Relaxed structures from a DFT study of interstitial H at the coincidence interface of Al-terminated θ-CuAl2(001) with Ta-terminated WC-type TaN(0001)

They can include metastable forms and reference structures, such as a clean host or a free molecule. Learned potentials proposed many of the starting structures, and made any amorphous part.

A periodic cell (Al62Cu31HN45Ta60), relaxed in r2SCAN with the first 48 atoms held:
199
Lattice="6.0007 6.0007 0 -12.0015 6.0007 0 -0.9272 -0.064 23.9931" pbc="T T T"
Cu -1.676 2.666 0.045
Cu 0.016 4.354 0.049
Al -8.408 5.082 0.227
Al -3.831 6.52 0.214
Al -1 6.489 0.239
Al 1.745 6.916 0.224
Al -7.107 9.763 0.186
Al -3.812 3.678 0.258
Al -6.543 7.135 0.324
Al -4.467 9.224 0.326
Al 0.644 2.031 0.43
Al 2.367 4.183 0.426
Al 4.484 6.301 0.42
Al -0.233 8.9 1.346
N -9.531 5.256 20.32
N -7.523 7.259 20.347
N -5.535 9.249 20.348
N -1.137 2.862 20.418
N -3.934 3.651 20.368
N -6.737 4.447 20.389
N 0.883 4.844 20.41
N -1.928 5.659 20.368
N -12.331 6.046 20.366
N -4.745 6.469 20.356
N 2.879 6.842 20.411
N 0.071 7.654 20.395
N -10.321 8.055 20.365
N -2.721 8.462 20.39
N -8.333 10.058 20.376
Ta -4.314 2.047 21.843
Ta -5.137 4.861 21.806
Ta -7.973 5.676 21.791
Ta -0.339 6.023 21.839
Ta -10.721 6.429 21.774
Ta -3.154 6.846 21.805
Ta -8.712 8.436 21.81
Ta -3.969 9.682 21.793
Ta -6.727 10.421 21.815
Ta -1.525 1.22 21.89
Ta 0.488 3.234 21.888
Ta -2.366 4.076 21.852
Ta 2.478 5.23 21.939
Ta -5.948 7.657 21.87
Ta -1.124 8.832 21.93
Cu -6.841 4.748 23.86
Cu -3.059 8.53 23.858
Cu -11.805 5.641 23.961
Cu -9.945 7.494 23.956
Cu -8.221 8.459 1.944
Cu -5.785 10.896 1.932
Cu -2.855 2.027 1.962
Cu 0.615 5.515 2.012
Cu -5.345 5.342 2.056
Cu -2.592 8.091 2.095
Al -1.347 4.002 2.441
Al -9.684 6.363 2.521
Al -0.575 1.213 2.99
Al 1.462 3.243 3.047
Al -4.58 3.213 3.346
Al -7.715 4.416 3.256
Al -3.276 6.056 3.316
Al -6.44 7.293 3.269
Al -4.496 9.235 3.278
Al -7.702 10.39 3.278
Al 2.476 6.209 3.397
Al -0.511 7.276 3.421
Cu -2.47 2.323 4.317
Cu -8.581 8.142 4.266
Cu -5.491 11.319 4.257
Cu 0.41 5.2 4.417
Cu -5.544 5.278 4.427
Cu -2.528 8.251 4.498
Al -6.57 9.257 5.388
Al -3.427 4.343 5.453
Al 4.426 6.287 5.533
Al -10.608 7.311 5.46
Al -6.486 3.222 5.585
Al -0.454 3.23 5.648
Al 2.497 4.27 5.558
Al -7.633 6.108 5.614
Al 1.403 7.277 5.641
Al -4.598 7.373 5.566
Al -1.567 6.217 5.746
Al -3.556 10.236 5.727
Cu -2.542 2.358 6.708
Cu -8.558 8.194 6.669
Cu -5.594 11.351 6.661
Cu -5.371 5.266 6.791
Cu 0.507 5.251 6.902
Cu -2.465 8.282 6.972
Cu -5.288 8.988 7.422
Al 1.487 3.165 7.908
Al -7.644 10.224 7.862
Al -5.025 2.728 7.992
Al -7.381 4.338 7.972
Al -3.009 4.668 8.044
Al -9.541 6.202 7.958
Al 2.527 6.218 7.996
Al -0.586 1.219 8.111
Al -6.722 7.073 8.103
Al -0.979 6.663 8.398
Al -3.987 7.16 8.485
Cu -0.722 3.912 8.62
Cu -3.502 9.682 8.898
Cu -2.707 2.352 9.007
Cu -5.561 11.017 8.989
Cu -5.276 5.036 9.145
Cu -8.642 8.246 9.128
Al 1.582 2.096 10.774
Al -3.94 3.613 10.809
Al -6.873 4.387 10.827
Al 0.779 4.83 10.766
Al -9.616 5.248 10.794
Al -1.91 5.626 10.81
Al 2.784 6.854 10.82
Al -7.38 7.162 10.82
Al 0.007 7.635 10.817
Al -5.483 9.262 10.794
Al -8.324 10.052 10.776
Al -0.379 0.124 10.903
Al -1.194 2.861 10.85
Al -4.706 6.492 10.944
Al -2.726 8.377 10.861
H -9.108 6.852 12.212
Ta -1.546 1.248 13.127
Ta -4.349 2.044 13.11
Ta 0.467 3.246 13.105
Ta -2.334 4.052 13.11
Ta -5.127 4.837 13.139
Ta 2.465 5.243 13.093
Ta -7.907 5.628 13.101
Ta -0.329 6.036 13.129
Ta -10.745 6.443 13.123
Ta -3.118 6.838 13.141
Ta -5.921 7.659 13.111
Ta -8.722 8.479 13.143
Ta -1.129 8.831 13.12
Ta -3.921 9.641 13.139
Ta -6.727 10.443 13.115
N -1.142 2.858 14.588
N -3.941 3.651 14.588
N -6.742 4.453 14.581
N 0.868 4.85 14.582
N -9.534 5.259 14.581
N -1.931 5.654 14.598
N -12.34 6.06 14.581
N -4.738 6.455 14.592
N 2.854 6.852 14.586
N -7.532 7.256 14.58
N 0.059 7.65 14.594
N -10.34 8.066 14.586
N -2.73 8.452 14.596
N -5.537 9.262 14.588
N -8.344 10.065 14.581
Ta -1.536 1.252 16.032
Ta -4.333 2.048 16.032
Ta 0.466 3.252 16.031
Ta -2.332 4.048 16.032
Ta -5.131 4.848 16.027
Ta 2.466 5.252 16.03
Ta -7.931 5.651 16.019
Ta -0.33 6.048 16.036
Ta -10.735 6.455 16.021
Ta -3.13 6.848 16.034
Ta -5.931 7.652 16.023
Ta -8.733 8.454 16.023
Ta -1.13 8.848 16.034
Ta -3.93 9.652 16.022
Ta -6.733 10.455 16.021
N -1.135 2.853 17.492
N -3.934 3.649 17.486
N -6.734 4.449 17.48
N 0.869 4.852 17.494
N -9.534 5.255 17.465
N -1.931 5.651 17.488
N -12.34 6.058 17.475
N -4.735 6.454 17.478
N 2.867 6.852 17.493
N -7.533 7.255 17.469
N 0.068 7.652 17.492
N -10.337 8.06 17.475
N -2.728 8.453 17.482
N -5.535 9.255 17.471
N -8.338 10.059 17.479
Ta -4.33 2.047 18.948
Ta -2.329 4.049 18.943
Ta -5.131 4.848 18.931
Ta -7.928 5.649 18.915
Ta -0.326 6.05 18.948
Ta -10.733 6.454 18.913
Ta -3.127 6.852 18.932
Ta -5.93 7.652 18.924
Ta -8.73 8.454 18.924
Ta -3.927 9.65 18.917
Ta -6.732 10.453 18.925
Ta -1.531 1.252 18.955
Ta 0.469 3.252 18.954
Ta 2.471 5.251 18.957
Ta -1.127 8.85 18.953

A periodic cell (Al62Cu31HN45Ta60), relaxed in r2SCAN with the first 48 atoms held:
199
Lattice="6.0007 6.0007 0 -12.0015 6.0007 0 -0.9272 -0.064 23.9931" pbc="T T T"
Cu -1.676 2.666 0.045
Cu 0.016 4.354 0.049
Al -8.408 5.082 0.227
Al -3.831 6.52 0.214
Al -1 6.489 0.239
Al 1.745 6.916 0.224
Al -7.107 9.763 0.186
Al -3.812 3.678 0.258
Al -6.543 7.135 0.324
Al -4.467 9.224 0.326
Al 0.644 2.031 0.43
Al 2.367 4.183 0.426
Al 4.484 6.301 0.42
Al -0.233 8.9 1.346
N -9.531 5.256 20.32
N -7.523 7.259 20.347
N -5.535 9.249 20.348
N -1.137 2.862 20.418
N -3.934 3.651 20.368
N -6.737 4.447 20.389
N 0.883 4.844 20.41
N -1.928 5.659 20.368
N -12.331 6.046 20.366
N -4.745 6.469 20.356
N 2.879 6.842 20.411
N 0.071 7.654 20.395
N -10.321 8.055 20.365
N -2.721 8.462 20.39
N -8.333 10.058 20.376
Ta -4.314 2.047 21.843
Ta -5.137 4.861 21.806
Ta -7.973 5.676 21.791
Ta -0.339 6.023 21.839
Ta -10.721 6.429 21.774
Ta -3.154 6.846 21.805
Ta -8.712 8.436 21.81
Ta -3.969 9.682 21.793
Ta -6.727 10.421 21.815
Ta -1.525 1.22 21.89
Ta 0.488 3.234 21.888
Ta -2.366 4.076 21.852
Ta 2.478 5.23 21.939
Ta -5.948 7.657 21.87
Ta -1.124 8.832 21.93
Cu -6.841 4.748 23.86
Cu -3.059 8.53 23.858
Cu -11.805 5.641 23.961
Cu -9.945 7.494 23.956
Cu -8.21 8.459 1.945
Cu -5.775 10.891 1.931
Cu -2.851 2.029 1.959
Cu 0.624 5.513 2.01
Cu -5.34 5.342 2.059
Cu -2.581 8.091 2.098
Al -1.341 4.006 2.443
Al -9.67 6.365 2.518
Al -0.56 1.214 2.983
Al 1.479 3.243 3.047
Al -4.568 3.221 3.345
Al -7.695 4.428 3.267
Al -3.265 6.058 3.315
Al -6.419 7.298 3.272
Al -4.475 9.241 3.281
Al -7.682 10.39 3.283
Al 2.491 6.208 3.39
Al -0.495 7.278 3.42
Cu -2.451 2.326 4.306
Cu -8.553 8.148 4.268
Cu -5.463 11.329 4.252
Cu 0.429 5.204 4.412
Cu -5.519 5.286 4.439
Cu -2.505 8.257 4.499
Al -6.532 9.268 5.391
Al -3.406 4.344 5.455
Al 4.458 6.29 5.524
Al -10.576 7.32 5.463
Al -6.462 3.231 5.59
Al -0.432 3.232 5.634
Al 2.523 4.28 5.552
Al -7.594 6.121 5.638
Al 1.42 7.282 5.631
Al -4.571 7.38 5.574
Al -1.549 6.22 5.743
Al -3.523 10.248 5.725
Cu -2.521 2.358 6.693
Cu -8.514 8.214 6.663
Cu -5.554 11.356 6.655
Cu -5.336 5.28 6.813
Cu 0.531 5.254 6.893
Cu -2.445 8.295 6.973
Cu -5.255 8.99 7.438
Al 1.509 3.173 7.893
Al -9.488 6.219 7.95
Al -7.588 10.245 7.869
Al -4.968 2.73 7.977
Al -7.337 4.332 7.98
Al -2.96 4.661 8.047
Al 2.565 6.214 7.969
Al -0.546 1.223 8.079
Al -6.684 7.075 8.175
Al -0.936 6.695 8.374
Al -3.943 7.155 8.492
Cu -0.679 3.935 8.647
Cu -3.461 9.703 8.922
Cu -2.643 2.323 8.992
Cu -5.493 11.057 8.986
Cu -8.615 8.292 9.099
Cu -5.214 5.005 9.172
Al -1.839 5.609 10.744
Al -1.159 2.84 10.847
Al -3.925 3.531 10.767
Al -6.899 4.409 10.815
Al 0.81 4.8 10.768
Al -9.598 5.291 10.837
Al 2.797 6.841 10.813
Al 0.004 7.639 10.821
Al -10.346 8.04 10.813
Al -5.494 9.297 10.789
Al -8.322 10.049 10.793
Al -0.37 0.116 10.904
Al -4.818 6.579 10.917
Al -7.51 7.199 10.879
Al -2.725 8.361 10.859
H -3.533 5.234 12.225
Ta -1.543 1.237 13.125
Ta -4.352 2.034 13.105
Ta 0.478 3.232 13.103
Ta -2.315 4.026 13.106
Ta -5.165 4.838 13.139
Ta 2.464 5.238 13.092
Ta -7.935 5.644 13.103
Ta -0.327 6.031 13.123
Ta -10.723 6.441 13.124
Ta -3.126 6.862 13.141
Ta -5.947 7.671 13.118
Ta -8.734 8.451 13.144
Ta -1.134 8.835 13.12
Ta -3.93 9.645 13.141
Ta -6.733 10.446 13.119
N -1.143 2.854 14.58
N -3.944 3.65 14.58
N -6.746 4.451 14.586
N 0.866 4.846 14.579
N -9.539 5.257 14.588
N -1.935 5.65 14.59
N -12.342 6.056 14.587
N -4.747 6.457 14.59
N 2.853 6.849 14.583
N -7.54 7.256 14.588
N 0.056 7.648 14.59
N -10.341 8.059 14.591
N -2.736 8.451 14.592
N -5.543 9.263 14.592
N -8.347 10.061 14.586
Ta -1.538 1.25 16.031
Ta -4.336 2.046 16.029
Ta 0.464 3.251 16.03
Ta -2.335 4.046 16.029
Ta -5.134 4.846 16.027
Ta 2.464 5.25 16.03
Ta -7.934 5.65 16.021
Ta -0.333 6.046 16.032
Ta -10.738 6.454 16.023
Ta -3.133 6.847 16.031
Ta -5.935 7.651 16.026
Ta -8.736 8.453 16.026
Ta -1.132 8.845 16.033
Ta -3.934 9.651 16.024
Ta -6.738 10.455 16.025
N -1.137 2.853 17.491
N -3.935 3.648 17.483
N -6.735 4.447 17.479
N 0.866 4.851 17.493
N -9.536 5.253 17.467
N -1.933 5.65 17.485
N -12.343 6.058 17.477
N -4.736 6.452 17.477
N 2.864 6.852 17.493
N -7.535 7.254 17.472
N 0.066 7.651 17.489
N -10.341 8.06 17.478
N -2.73 8.451 17.481
N -5.537 9.255 17.473
N -8.341 10.059 17.481
Ta -4.331 2.046 18.947
Ta -2.33 4.049 18.942
Ta -5.131 4.848 18.93
Ta -7.929 5.648 18.916
Ta -0.327 6.05 18.947
Ta -10.734 6.454 18.914
Ta -3.128 6.851 18.931
Ta -5.93 7.651 18.925
Ta -8.732 8.454 18.925
Ta -3.928 9.649 18.917
Ta -6.733 10.453 18.926
Ta -1.532 1.252 18.954
Ta 0.468 3.251 18.954
Ta 2.469 5.251 18.957
Ta -1.128 8.849 18.953

A periodic cell (Al62Cu31HN45Ta60), relaxed in r2SCAN with the first 48 atoms held:
199
Lattice="6.0007 6.0007 0 -12.0015 6.0007 0 -0.9272 -0.064 23.9931" pbc="T T T"
Cu -1.676 2.666 0.045
Cu 0.016 4.354 0.049
Al -8.408 5.082 0.227
Al -3.831 6.52 0.214
Al -1 6.489 0.239
Al 1.745 6.916 0.224
Al -7.107 9.763 0.186
Al -3.812 3.678 0.258
Al -6.543 7.135 0.324
Al -4.467 9.224 0.326
Al 0.644 2.031 0.43
Al 2.367 4.183 0.426
Al 4.484 6.301 0.42
Al -0.233 8.9 1.346
N -9.531 5.256 20.32
N -7.523 7.259 20.347
N -5.535 9.249 20.348
N -1.137 2.862 20.418
N -3.934 3.651 20.368
N -6.737 4.447 20.389
N 0.883 4.844 20.41
N -1.928 5.659 20.368
N -12.331 6.046 20.366
N -4.745 6.469 20.356
N 2.879 6.842 20.411
N 0.071 7.654 20.395
N -10.321 8.055 20.365
N -2.721 8.462 20.39
N -8.333 10.058 20.376
Ta -4.314 2.047 21.843
Ta -5.137 4.861 21.806
Ta -7.973 5.676 21.791
Ta -0.339 6.023 21.839
Ta -10.721 6.429 21.774
Ta -3.154 6.846 21.805
Ta -8.712 8.436 21.81
Ta -3.969 9.682 21.793
Ta -6.727 10.421 21.815
Ta -1.525 1.22 21.89
Ta 0.488 3.234 21.888
Ta -2.366 4.076 21.852
Ta 2.478 5.23 21.939
Ta -5.948 7.657 21.87
Ta -1.124 8.832 21.93
Cu -6.841 4.748 23.86
Cu -3.059 8.53 23.858
Cu -11.805 5.641 23.961
Cu -9.945 7.494 23.956
Cu -8.224 8.467 1.943
Cu -5.783 10.897 1.93
Cu -2.853 2.029 1.958
Cu 0.614 5.517 2.008
Cu -5.354 5.351 2.054
Cu -2.594 8.098 2.094
Al -1.361 4.022 2.43
Al -9.683 6.372 2.519
Al -0.568 1.222 2.982
Al 1.463 3.253 3.048
Al -4.573 3.225 3.336
Al -7.718 4.429 3.252
Al -3.279 6.061 3.306
Al -6.439 7.305 3.266
Al -4.492 9.242 3.278
Al -7.693 10.394 3.28
Al 2.481 6.209 3.385
Al -0.509 7.281 3.413
Cu -2.459 2.335 4.305
Cu -8.572 8.155 4.265
Cu -5.482 11.331 4.252
Cu 0.414 5.21 4.414
Cu -5.54 5.29 4.423
Cu -2.524 8.255 4.495
Al -6.556 9.273 5.393
Al -3.429 4.346 5.453
Al 4.442 6.293 5.524
Al -10.597 7.323 5.455
Al -6.497 3.235 5.568
Al -0.439 3.245 5.647
Al 2.5 4.285 5.555
Al -7.625 6.126 5.619
Al 1.408 7.272 5.617
Al -4.59 7.39 5.564
Al -1.56 6.227 5.74
Al -3.543 10.248 5.722
Cu -2.52 2.357 6.691
Cu -8.541 8.214 6.66
Cu -5.572 11.363 6.658
Cu -5.376 5.302 6.786
Cu 0.511 5.277 6.916
Cu -2.46 8.295 6.981
Cu -5.266 9.001 7.431
Al -4.911 2.855 7.795
Al 1.49 3.171 7.892
Al -7.611 10.239 7.863
Al -7.378 4.359 7.967
Al -2.99 4.68 8.034
Al -9.517 6.22 7.954
Al 2.574 6.221 7.956
Al -0.582 1.225 8.098
Al -6.713 7.09 8.142
Al -1.08 6.596 8.386
Al -3.983 7.164 8.491
Cu -0.713 3.902 8.613
Cu -3.487 9.699 8.932
Cu -2.705 2.359 9
H 0.135 7.811 8.994
Cu -5.526 11.051 8.992
Cu -5.256 5.022 9.14
Cu -8.633 8.288 9.103
Al 1.649 2.05 10.813
Al -1.181 2.859 10.847
Al -3.939 3.615 10.814
Al -6.885 4.409 10.823
Al 0.785 4.819 10.768
Al -9.599 5.304 10.834
Al -1.929 5.647 10.824
Al 2.775 6.856 10.814
Al -5.481 9.27 10.783
Al -8.323 10.059 10.784
Al -0.374 0.128 10.907
Al -4.75 6.509 10.941
Al -7.478 7.192 10.865
Al -0.006 7.62 10.894
Al -2.719 8.356 10.862
Ta -1.546 1.248 13.124
Ta -4.347 2.044 13.118
Ta 0.472 3.239 13.101
Ta -2.336 4.051 13.108
Ta -5.135 4.839 13.142
Ta 2.466 5.24 13.095
Ta -7.927 5.643 13.098
Ta -0.33 6.028 13.144
Ta -10.722 6.444 13.121
Ta -3.126 6.837 13.147
Ta -5.932 7.661 13.11
Ta -8.728 8.45 13.137
Ta -1.135 8.839 13.131
Ta -3.922 9.643 13.139
Ta -6.728 10.445 13.114
N -1.141 2.855 14.586
N -3.942 3.651 14.589
N -6.742 4.451 14.591
N 0.869 4.846 14.584
N -9.537 5.257 14.583
N -1.934 5.653 14.602
N -12.342 6.058 14.582
N -4.742 6.455 14.594
N 2.854 6.85 14.587
N -7.535 7.255 14.582
N 0.058 7.649 14.596
N -10.339 8.062 14.586
N -2.733 8.451 14.6
N -5.538 9.262 14.587
N -8.344 10.061 14.581
Ta -1.535 1.251 16.032
Ta -4.334 2.047 16.034
Ta 0.466 3.25 16.03
Ta -2.333 4.047 16.033
Ta -5.133 4.848 16.03
Ta 2.467 5.25 16.031
Ta -7.932 5.651 16.02
Ta -0.33 6.047 16.039
Ta -10.736 6.454 16.02
Ta -3.131 6.848 16.036
Ta -5.933 7.651 16.023
Ta -8.734 8.453 16.022
Ta -1.131 8.847 16.037
Ta -3.932 9.651 16.023
Ta -6.736 10.455 16.021
N -1.135 2.852 17.492
N -3.934 3.649 17.487
N -6.734 4.449 17.482
N 0.868 4.851 17.495
N -9.535 5.254 17.466
N -1.931 5.65 17.489
N -12.341 6.057 17.476
N -4.736 6.453 17.48
N 2.866 6.851 17.494
N -7.534 7.255 17.47
N 0.068 7.651 17.494
N -10.338 8.059 17.476
N -2.73 8.453 17.484
N -5.536 9.255 17.471
N -8.339 10.059 17.479
Ta -4.33 2.046 18.948
Ta -2.329 4.049 18.943
Ta -5.131 4.848 18.931
Ta -7.928 5.649 18.915
Ta -0.326 6.05 18.949
Ta -10.733 6.454 18.913
Ta -3.128 6.851 18.932
Ta -5.93 7.652 18.924
Ta -8.731 8.454 18.924
Ta -3.927 9.65 18.917
Ta -6.732 10.453 18.925
Ta -1.531 1.252 18.955
Ta 0.469 3.251 18.954
Ta 2.47 5.251 18.957
Ta -1.128 8.85 18.955

A periodic cell (Al62Cu31HN45Ta60), relaxed in r2SCAN with the first 48 atoms held:
199
Lattice="6.0007 6.0007 0 -12.0015 6.0007 0 -0.9272 -0.064 23.9931" pbc="T T T"
Cu -1.676 2.666 0.045
Cu 0.016 4.354 0.049
Al -8.408 5.082 0.227
Al -3.831 6.52 0.214
Al -1 6.489 0.239
Al 1.745 6.916 0.224
Al -7.107 9.763 0.186
Al -3.812 3.678 0.258
Al -6.543 7.135 0.324
Al -4.467 9.224 0.326
Al 0.644 2.031 0.43
Al 2.367 4.183 0.426
Al 4.484 6.301 0.42
Al -0.233 8.9 1.346
N -9.531 5.256 20.32
N -7.523 7.259 20.347
N -5.535 9.249 20.348
N -1.137 2.862 20.418
N -3.934 3.651 20.368
N -6.737 4.447 20.389
N 0.883 4.844 20.41
N -1.928 5.659 20.368
N -12.331 6.046 20.366
N -4.745 6.469 20.356
N 2.879 6.842 20.411
N 0.071 7.654 20.395
N -10.321 8.055 20.365
N -2.721 8.462 20.39
N -8.333 10.058 20.376
Ta -4.314 2.047 21.843
Ta -5.137 4.861 21.806
Ta -7.973 5.676 21.791
Ta -0.339 6.023 21.839
Ta -10.721 6.429 21.774
Ta -3.154 6.846 21.805
Ta -8.712 8.436 21.81
Ta -3.969 9.682 21.793
Ta -6.727 10.421 21.815
Ta -1.525 1.22 21.89
Ta 0.488 3.234 21.888
Ta -2.366 4.076 21.852
Ta 2.478 5.23 21.939
Ta -5.948 7.657 21.87
Ta -1.124 8.832 21.93
Cu -6.841 4.748 23.86
Cu -3.059 8.53 23.858
Cu -11.805 5.641 23.961
Cu -9.945 7.494 23.956
Cu -5.776 10.895 1.933
Cu -2.853 2.032 1.958
Cu 0.623 5.518 2.014
Cu -8.221 8.471 1.95
Cu -5.345 5.358 2.056
Cu -2.581 8.105 2.098
Al -1.339 4.009 2.43
Al -9.672 6.378 2.521
Al -0.562 1.223 2.982
Al 1.476 3.257 3.06
Al -4.566 3.236 3.338
Al -7.692 4.442 3.26
Al -3.264 6.075 3.308
Al -6.42 7.321 3.271
Al -4.472 9.256 3.286
Al -7.679 10.401 3.291
Al 2.493 6.218 3.395
Al -0.491 7.292 3.42
Cu -2.443 2.345 4.305
Cu -8.543 8.179 4.283
Cu -5.461 11.347 4.253
Cu 0.43 5.225 4.423
Cu -5.52 5.306 4.429
Cu -2.5 8.276 4.499
Al -3.402 4.366 5.441
Al -6.53 9.298 5.417
Al 4.463 6.315 5.534
Al -10.569 7.343 5.456
Al -6.452 3.247 5.578
Al 2.527 4.314 5.57
Al -7.596 6.152 5.631
Al 1.435 7.307 5.629
Al -4.567 7.406 5.571
Al -0.424 3.256 5.654
Al -1.546 6.241 5.745
Al -3.516 10.266 5.724
Cu -2.512 2.39 6.699
Cu -8.52 8.253 6.682
Cu -5.541 11.383 6.654
Cu -5.33 5.312 6.795
Cu 0.531 5.291 6.905
Cu -2.44 8.306 6.973
Cu -5.232 9.018 7.454
Al 1.529 3.243 7.938
Al -7.329 4.359 7.948
Al -9.464 6.245 7.935
Al -7.543 10.276 7.943
Al -5.005 2.711 7.987
Al -2.993 4.67 8.033
Al 2.585 6.229 7.959
Al -0.533 1.263 8.073
Al -6.681 7.099 8.159
Al -0.979 6.675 8.407
Al -3.944 7.173 8.506
Cu -0.713 3.926 8.608
Cu -3.415 9.713 8.922
Cu -2.683 2.348 9.001
Cu -5.429 11.113 8.987
Cu -5.239 5.01 9.142
Cu -8.598 8.309 9.116
Al -5.354 9.166 10.694
Al 1.645 2.032 10.806
Al -1.196 2.881 10.848
Al -3.935 3.603 10.809
Al 3.467 4.058 10.796
Al -6.9 4.412 10.811
Al 0.733 4.829 10.765
Al -9.601 5.294 10.84
Al -1.934 5.634 10.814
Al 2.786 6.855 10.817
Al 0.011 7.638 10.822
Al -0.362 0.195 10.88
Al -4.738 6.477 10.945
Al -7.477 7.192 10.875
Al -2.691 8.351 10.866
H -6.759 10.361 11.239
Ta -1.548 1.241 13.123
Ta -4.354 2.043 13.11
Ta 0.468 3.232 13.097
Ta -2.339 4.048 13.112
Ta -5.139 4.835 13.139
Ta 2.454 5.243 13.1
Ta -7.932 5.638 13.102
Ta -0.333 6.033 13.132
Ta -10.728 6.435 13.12
Ta -3.124 6.831 13.142
Ta -5.934 7.656 13.107
Ta -8.736 8.439 13.141
Ta -1.133 8.834 13.121
Ta -3.928 9.638 13.131
Ta -6.738 10.435 13.093
N -1.143 2.851 14.583
N -3.945 3.648 14.588
N -6.745 4.449 14.589
N 0.862 4.843 14.581
N -9.54 5.252 14.582
N -1.935 5.65 14.598
N -12.348 6.045 14.579
N -4.744 6.452 14.591
N 2.851 6.849 14.585
N -7.537 7.251 14.582
N 0.056 7.648 14.594
N -10.345 8.056 14.585
N -2.736 8.45 14.593
N -5.55 9.262 14.581
N -8.343 10.058 14.578
Ta -1.539 1.247 16.03
Ta -4.336 2.045 16.032
Ta 0.463 3.247 16.029
Ta -2.335 4.044 16.031
Ta -5.135 4.846 16.028
Ta 2.464 5.248 16.03
Ta -7.935 5.648 16.019
Ta -0.333 6.045 16.036
Ta -10.739 6.45 16.019
Ta -3.133 6.846 16.032
Ta -5.935 7.649 16.021
Ta -8.737 8.45 16.022
Ta -1.133 8.845 16.034
Ta -3.936 9.649 16.02
Ta -6.739 10.452 16.026
N -1.137 2.85 17.491
N -3.935 3.647 17.486
N -6.736 4.447 17.48
N 0.866 4.849 17.493
N -9.537 5.252 17.465
N -1.933 5.649 17.487
N -12.343 6.056 17.475
N -4.737 6.452 17.478
N 2.865 6.85 17.493
N -7.536 7.253 17.469
N 0.066 7.65 17.492
N -10.341 8.057 17.475
N -2.731 8.451 17.482
N -5.537 9.252 17.47
N -8.342 10.056 17.479
Ta -4.331 2.045 18.947
Ta -2.33 4.048 18.943
Ta -5.132 4.847 18.931
Ta -7.929 5.648 18.915
Ta -0.327 6.049 18.948
Ta -10.734 6.453 18.912
Ta -3.129 6.851 18.931
Ta -5.931 7.651 18.923
Ta -8.732 8.453 18.923
Ta -3.928 9.649 18.916
Ta -6.734 10.451 18.924
Ta -1.532 1.251 18.954
Ta 0.468 3.25 18.953
Ta 2.469 5.25 18.957
Ta -1.129 8.849 18.953
